Formula; Space group; Theory; Result
trigonal PtAgNaF₆; P3̄1c, trigonal; r2SCAN; "hole effective mass in the ab plane 4.2 mₑ; hole effective mass along [001] 2.6 mₑ"
monoclinic CdGeI₄; C2/m, monoclinic; r²SCAN+rVV10; "effective hole mass parallel to b 0.62 mₑ; hole mass 10° off the ab-plane normal 1.1 mₑ; hole effective mass at 10 degrees from the crystallographic a direction 2.3 mₑ"